Computed values

Crystal	System	Theory	Remark	Initial-state O 1s binding-energy shift (relative to its element's mean in the defect-free film) [eV]	Initial-state O 1s binding-energy shift (relative to the same atom without the defect) [eV]
low-density amorphous InGaZnO$_4$ (5.53 g/cm³)	O atom (bonded to 1 Ga and 2 Zn; 3.59 Å from the defect) at an O vacancy holding one H (charge -1; as H on metal; the missing O was bonded to 2 In and 1 Zn; nearest metals In at 2.0 Å, In at 2.1 Å, Zn at 2.7 Å, Zn at 3.5 Å and In at 3.6 Å)	r2SCAN meta-GGA	not checked against measurements; a learned potential made the glass; it may ionize in a larger cell; metals trap two of the electrons, and in HSE06 such forms are almost never as stable as charge +1; without the cell's charged background, about 0.2 eV higher per unit of positive charge; with the core hole its sign may differ	-0.12	-0.10